Q: What does r2SCAN give for FeRuRh3 (space group P2_1/m)?
A: The resistivity–mean free path product along the worst axis is 17.2 ×10⁻¹⁶ Ω m².